Relaxed structures from a DFT study of SiHI2 adsorbed on Si-terminated tetragonal MoSi2(112) precovered with 5.6 I per nm²

They can include metastable forms and reference structures, such as a clean host or a free molecule. Learned potentials proposed many of the starting structures, and made any amorphous part.

A slab (HI9Mo24Si61), relaxed in rev-vdW-DF2 with the first 48 atoms held:
95
Lattice="12.8556 0 0 -3.222 9.6417 0 0 0 25" pbc="T T F"
Si 3.178 3.18 6
Si 9.606 3.18 6
Si -0.039 6.394 6
Si 6.389 6.394 6
Si 3.172 9.608 6
Si 9.6 9.608 6
Si 5.609 2.397 6.673
Si 12.036 2.397 6.673
Si 2.392 5.611 6.673
Si 8.82 5.611 6.673
Si -0.825 8.825 6.673
Si 5.603 8.825 6.673
Mo 1.581 1.583 7.321
Mo 8.009 1.583 7.321
Mo 4.793 4.797 7.321
Mo 11.22 4.797 7.321
Mo 1.576 8.011 7.321
Mo 8.004 8.011 7.321
Si 3.982 0.769 7.968
Si 10.41 0.769 7.968
Si 0.765 3.983 7.968
Si 7.193 3.983 7.968
Si 3.977 7.197 7.968
Si 10.404 7.197 7.968
Si 3.196 3.199 8.641
Si 9.624 3.199 8.641
Si -0.02 6.413 8.641
Si 6.407 6.413 8.641
Si 3.191 9.627 8.641
Si 9.619 9.627 8.641
Mo 5.597 2.385 9.289
Mo 12.024 2.385 9.289
Mo 2.38 5.599 9.289
Mo 8.808 5.599 9.289
Mo -0.836 8.813 9.289
Mo 5.591 8.813 9.289
Si 1.57 1.571 9.937
Si 7.997 1.571 9.937
Si 4.781 4.785 9.937
Si 11.209 4.785 9.937
Si 1.564 7.999 9.937
Si 7.992 7.999 9.937
Si 4 0.787 10.609
Si 10.428 0.787 10.609
Si 0.784 4.001 10.609
Si 7.212 4.001 10.609
Si 3.995 7.215 10.609
Si 10.423 7.215 10.609
Mo -0.036 6.415 11.245
Mo 6.418 6.411 11.241
Mo 3.193 3.178 11.278
Mo 9.632 3.205 11.253
Mo 3.172 9.618 11.252
Mo 9.625 9.607 11.287
Si 5.62 8.818 11.85
Si -0.802 2.406 11.879
Si 5.595 2.394 11.872
Si 2.37 5.599 11.911
Si 8.819 5.615 11.871
Si -0.891 8.876 11.873
Si -1.605 4.833 12.594
Si 1.736 7.955 12.568
Si 8.013 1.567 12.726
Si 4.795 4.784 12.744
Si 8.007 7.991 12.725
Si 1.632 1.604 12.779
Mo 10.409 0.799 13.089
Mo 7.226 3.994 13.1
Mo 4.054 7.213 13.132
Mo 4.065 0.826 13.25
Mo 0.786 4.008 13.173
Mo 10.43 7.145 13.272
Si 12.707 0.243 13.823
Si 9.617 3.146 13.818
Si 6.418 6.332 13.827
Si 3.27 9.529 13.84
Si 3.212 3.169 13.89
Si -0.109 8.09 13.978
Si 5.847 8.726 14.443
Si 6.029 2.255 14.454
Si 11.927 2.547 14.534
Si 8.863 5.446 14.491
Si 2.649 5.495 14.512
Si -0.311 5.823 14.514
I 9.906 8.405 15.813
I 0.525 9.577 15.982
H 4.802 5.28 16.735
Si 3.303 5.316 16.806
I 6.433 2.091 16.932
I 5.919 8.601 16.926
I 11.614 2.1 16.989
I 8.519 5.309 16.983
I -0.481 5.827 17.009
I 2.562 3.135 17.709
I 2.799 7.024 18.538

A slab (HI9Mo24Si61), relaxed in rev-vdW-DF2 with the first 48 atoms held:
95
Lattice="12.8556 0 0 -3.222 9.6417 0 0 0 25" pbc="T T F"
Si 3.178 3.18 6
Si 9.606 3.18 6
Si -0.039 6.394 6
Si 6.389 6.394 6
Si 3.172 9.608 6
Si 9.6 9.608 6
Si 5.609 2.397 6.673
Si 12.036 2.397 6.673
Si 2.392 5.611 6.673
Si 8.82 5.611 6.673
Si -0.825 8.825 6.673
Si 5.603 8.825 6.673
Mo 1.581 1.583 7.321
Mo 8.009 1.583 7.321
Mo 4.793 4.797 7.321
Mo 11.22 4.797 7.321
Mo 1.576 8.011 7.321
Mo 8.004 8.011 7.321
Si 3.982 0.769 7.968
Si 10.41 0.769 7.968
Si 0.765 3.983 7.968
Si 7.193 3.983 7.968
Si 3.977 7.197 7.968
Si 10.404 7.197 7.968
Si 3.196 3.199 8.641
Si 9.624 3.199 8.641
Si -0.02 6.413 8.641
Si 6.407 6.413 8.641
Si 3.191 9.627 8.641
Si 9.619 9.627 8.641
Mo 5.597 2.385 9.289
Mo 12.024 2.385 9.289
Mo 2.38 5.599 9.289
Mo 8.808 5.599 9.289
Mo -0.836 8.813 9.289
Mo 5.591 8.813 9.289
Si 1.57 1.571 9.937
Si 7.997 1.571 9.937
Si 4.781 4.785 9.937
Si 11.209 4.785 9.937
Si 1.564 7.999 9.937
Si 7.992 7.999 9.937
Si 4 0.787 10.609
Si 10.428 0.787 10.609
Si 0.784 4.001 10.609
Si 7.212 4.001 10.609
Si 3.995 7.215 10.609
Si 10.423 7.215 10.609
Mo 3.186 3.19 11.237
Mo 3.178 9.619 11.228
Mo 9.618 9.639 11.244
Mo 9.613 3.198 11.261
Mo -0.006 6.399 11.302
Mo 6.411 6.383 11.272
Si -0.802 2.403 11.867
Si 5.523 2.422 11.87
Si 2.356 5.619 11.899
Si 8.819 5.601 11.87
Si -0.831 8.84 11.869
Si 5.575 8.831 11.9
Si 8.106 1.54 12.605
Si 1.605 1.624 12.638
Si 4.931 4.754 12.602
Si 1.646 8.06 12.646
Si 7.977 8.001 12.744
Si 11.25 4.788 12.763
Mo 10.453 0.787 13.127
Mo 4.047 7.209 13.138
Mo 10.392 7.233 13.091
Mo 3.973 0.792 13.162
Mo 0.81 3.949 13.231
Mo 7.29 4.024 13.256
Si 9.685 3.125 13.839
Si -0.167 6.754 13.815
Si 9.576 9.569 13.809
Si 6.414 6.37 13.884
Si 6.178 1.681 14.041
Si 3.086 5.143 14.162
Si 3.017 2.798 14.398
Si -0.708 2.285 14.467
Si 9.158 5.526 14.465
Si 5.843 8.718 14.505
Si 2.96 9.028 14.491
Si -1.004 9.057 14.53
I 0.642 5.345 15.785
I 6.787 3.139 15.992
Si 6.259 8.403 16.846
I 11.883 2.13 16.945
I 2.365 8.876 16.904
I 3.002 2.843 16.988
I 9.376 5.444 16.969
H 7.744 8.265 16.973
I -1.416 8.759 16.989
I 5.271 6.211 17.477
I 8.863 0.395 18.613

A slab (HI9Mo24Si61), relaxed in rev-vdW-DF2 with the first 48 atoms held:
95
Lattice="12.8556 0 0 -3.222 9.6417 0 0 0 25" pbc="T T F"
Si 3.178 3.18 6
Si 9.606 3.18 6
Si -0.039 6.394 6
Si 6.389 6.394 6
Si 3.172 9.608 6
Si 9.6 9.608 6
Si 5.609 2.397 6.673
Si 12.036 2.397 6.673
Si 2.392 5.611 6.673
Si 8.82 5.611 6.673
Si -0.825 8.825 6.673
Si 5.603 8.825 6.673
Mo 1.581 1.583 7.321
Mo 8.009 1.583 7.321
Mo 4.793 4.797 7.321
Mo 11.22 4.797 7.321
Mo 1.576 8.011 7.321
Mo 8.004 8.011 7.321
Si 3.982 0.769 7.968
Si 10.41 0.769 7.968
Si 0.765 3.983 7.968
Si 7.193 3.983 7.968
Si 3.977 7.197 7.968
Si 10.404 7.197 7.968
Si 3.196 3.199 8.641
Si 9.624 3.199 8.641
Si -0.02 6.413 8.641
Si 6.407 6.413 8.641
Si 3.191 9.627 8.641
Si 9.619 9.627 8.641
Mo 5.597 2.385 9.289
Mo 12.024 2.385 9.289
Mo 2.38 5.599 9.289
Mo 8.808 5.599 9.289
Mo -0.836 8.813 9.289
Mo 5.591 8.813 9.289
Si 1.57 1.571 9.937
Si 7.997 1.571 9.937
Si 4.781 4.785 9.937
Si 11.209 4.785 9.937
Si 1.564 7.999 9.937
Si 7.992 7.999 9.937
Si 4 0.787 10.609
Si 10.428 0.787 10.609
Si 0.784 4.001 10.609
Si 7.212 4.001 10.609
Si 3.995 7.215 10.609
Si 10.423 7.215 10.609
Mo 3.177 9.621 11.224
Mo 12.81 0.003 11.274
Mo 3.197 3.191 11.274
Mo 9.625 3.176 11.283
Mo -0.008 6.402 11.29
Mo 6.41 6.391 11.29
Si 5.546 8.857 11.845
Si -0.808 2.414 11.864
Si 5.567 2.418 11.854
Si 8.823 5.605 11.872
Si -0.82 8.84 11.858
Si 2.392 5.583 11.968
Si 8.106 1.534 12.639
Si 4.846 4.749 12.65
Si 1.652 8.058 12.621
Si 1.59 1.594 12.653
Si -1.587 4.807 12.742
Si 8.01 8 12.689
Mo 4.029 7.204 13.14
Mo 10.399 7.247 13.095
Mo 3.981 0.793 13.155
Mo 0.808 3.941 13.167
Mo 7.288 4.006 13.234
Mo 10.461 0.81 13.282
Si 9.703 3.175 13.83
Si -0.155 6.822 13.778
Si 9.605 9.546 13.839
Si 3.183 3.095 13.914
Si 6.473 6.26 13.867
Si 6.165 1.698 14.059
Si 5.884 8.458 14.232
Si -0.504 2.263 14.484
Si 9.28 5.482 14.476
Si 2.928 9.044 14.469
Si -0.959 9.118 14.536
Si 3.439 5.368 14.714
I 0.622 5.391 15.709
I 6.775 3.196 16.002
I 9.722 0.224 16.157
I -0.506 2.304 17.035
I 9.514 5.465 16.982
I -1.22 8.855 17.022
I 2.645 8.902 16.978
Si 3.691 5.229 17.125
I 3.437 2.86 17.82
H 2.614 5.928 17.878
I 5.775 6.274 17.978

A slab (HI9Mo24Si61), relaxed in rev-vdW-DF2 with the first 48 atoms held:
95
Lattice="12.8556 0 0 -3.222 9.6417 0 0 0 25" pbc="T T F"
Si 3.178 3.18 6
Si 9.606 3.18 6
Si -0.039 6.394 6
Si 6.389 6.394 6
Si 3.172 9.608 6
Si 9.6 9.608 6
Si 5.609 2.397 6.673
Si 12.036 2.397 6.673
Si 2.392 5.611 6.673
Si 8.82 5.611 6.673
Si -0.825 8.825 6.673
Si 5.603 8.825 6.673
Mo 1.581 1.583 7.321
Mo 8.009 1.583 7.321
Mo 4.793 4.797 7.321
Mo 11.22 4.797 7.321
Mo 1.576 8.011 7.321
Mo 8.004 8.011 7.321
Si 3.982 0.769 7.968
Si 10.41 0.769 7.968
Si 0.765 3.983 7.968
Si 7.193 3.983 7.968
Si 3.977 7.197 7.968
Si 10.404 7.197 7.968
Si 3.196 3.199 8.641
Si 9.624 3.199 8.641
Si -0.02 6.413 8.641
Si 6.407 6.413 8.641
Si 3.191 9.627 8.641
Si 9.619 9.627 8.641
Mo 5.597 2.385 9.289
Mo 12.024 2.385 9.289
Mo 2.38 5.599 9.289
Mo 8.808 5.599 9.289
Mo -0.836 8.813 9.289
Mo 5.591 8.813 9.289
Si 1.57 1.571 9.937
Si 7.997 1.571 9.937
Si 4.781 4.785 9.937
Si 11.209 4.785 9.937
Si 1.564 7.999 9.937
Si 7.992 7.999 9.937
Si 4 0.787 10.609
Si 10.428 0.787 10.609
Si 0.784 4.001 10.609
Si 7.212 4.001 10.609
Si 3.995 7.215 10.609
Si 10.423 7.215 10.609
Mo 6.425 6.388 11.242
Mo 3.179 3.191 11.258
Mo 9.603 3.178 11.273
Mo -0.018 6.392 11.267
Mo 3.203 9.625 11.259
Mo 9.597 9.632 11.256
Si 5.597 2.429 11.829
Si 11.975 2.442 11.853
Si 2.396 5.6 11.875
Si 8.835 5.608 11.878
Si -0.84 8.823 11.888
Si 5.596 8.819 11.879
Si 1.712 1.535 12.598
Si 8.059 8.021 12.634
Si 8.048 1.517 12.675
Si -1.597 4.806 12.742
Si 4.788 4.757 12.736
Si 1.589 8 12.68
Mo 4.045 0.783 13.11
Mo -2.395 7.235 13.147
Mo 4.027 7.183 13.108
Mo 7.235 4.024 13.235
Mo 0.823 4.058 13.225
Mo 10.429 0.727 13.305
Si 9.604 3.208 13.845
Si 6.467 6.318 13.764
Si 3.229 3.076 13.877
Si 0.022 6.412 13.852
Si -0.174 1.741 14.009
Si 3.155 9.339 13.999
Si 5.996 1.97 14.178
Si 2.787 5.435 14.466
Si 9.282 5.493 14.507
Si 5.902 8.45 14.485
Si -0.547 8.737 14.479
Si 9.419 9.096 14.478
I 9.626 1.654 15.936
I 0.004 3.456 15.904
I 6.347 3.595 16.067
Si -0.134 9.011 16.833
I 2.419 9.042 16.915
I 2.846 5.342 17.002
I 9.486 5.383 17.021
I 5.893 7.875 16.968
I 9.442 9.18 17.033
H -0.441 7.917 17.805
I 2.826 1.607 17.883

A slab (I7Mo24Si60), relaxed in rev-vdW-DF2 with the first 48 atoms held:
91
Lattice="12.8556 0 0 -3.222 9.6417 0 0 0 25" pbc="T T F"
Si 3.178 3.18 6
Si 9.606 3.18 6
Si -0.039 6.394 6
Si 6.389 6.394 6
Si 3.172 9.608 6
Si 9.6 9.608 6
Si 5.609 2.397 6.673
Si 12.036 2.397 6.673
Si 2.392 5.611 6.673
Si 8.82 5.611 6.673
Si -0.825 8.825 6.673
Si 5.603 8.825 6.673
Mo 1.581 1.583 7.321
Mo 8.009 1.583 7.321
Mo 4.793 4.797 7.321
Mo 11.22 4.797 7.321
Mo 1.576 8.011 7.321
Mo 8.004 8.011 7.321
Si 3.982 0.769 7.968
Si 10.41 0.769 7.968
Si 0.765 3.983 7.968
Si 7.193 3.983 7.968
Si 3.977 7.197 7.968
Si 10.404 7.197 7.968
Si 3.196 3.199 8.641
Si 9.624 3.199 8.641
Si -0.02 6.413 8.641
Si 6.407 6.413 8.641
Si 3.191 9.627 8.641
Si 9.619 9.627 8.641
Mo 5.597 2.385 9.289
Mo 12.024 2.385 9.289
Mo 2.38 5.599 9.289
Mo 8.808 5.599 9.289
Mo -0.836 8.813 9.289
Mo 5.591 8.813 9.289
Si 1.57 1.571 9.937
Si 7.997 1.571 9.937
Si 4.781 4.785 9.937
Si 11.209 4.785 9.937
Si 1.564 7.999 9.937
Si 7.992 7.999 9.937
Si 4 0.787 10.609
Si 10.428 0.787 10.609
Si 0.784 4.001 10.609
Si 7.212 4.001 10.609
Si 3.995 7.215 10.609
Si 10.423 7.215 10.609
Mo 9.634 3.2 11.246
Mo -0.038 6.417 11.248
Mo 3.195 3.178 11.259
Mo 6.406 6.411 11.254
Mo 3.176 9.617 11.269
Mo 9.619 9.6 11.269
Si -0.799 2.393 11.865
Si 5.606 2.4 11.861
Si 2.37 5.61 11.857
Si 8.823 5.617 11.871
Si 5.622 8.818 11.856
Si -0.894 8.872 11.858
Si -1.605 4.819 12.613
Si 1.717 7.974 12.592
Si 8.022 1.575 12.737
Si 4.82 4.784 12.749
Si 8.011 7.987 12.726
Si 1.604 1.588 12.786
Mo 10.429 0.787 13.103
Mo 7.236 3.996 13.104
Mo 4.054 0.84 13.226
Mo 0.797 4.017 13.158
Mo 4.044 7.226 13.174
Mo 10.434 7.143 13.296
Si 12.749 0.147 13.844
Si 9.651 3.11 13.813
Si 3.235 3.179 13.838
Si 6.454 6.355 13.85
Si 3.261 9.588 13.856
Si -0.159 8.173 14.005
Si 2.559 5.551 14.313
Si 5.906 2.344 14.44
Si -0.803 2.462 14.502
Si 8.978 5.349 14.489
Si -0.238 5.894 14.486
Si 5.81 8.76 14.473
I 9.75 8.265 15.874
I 3.478 0.152 15.972
I 5.799 2.681 16.93
I 12.034 2.162 16.991
I 8.946 5.01 16.992
I 0.158 5.953 17.011
I 5.625 8.729 16.974
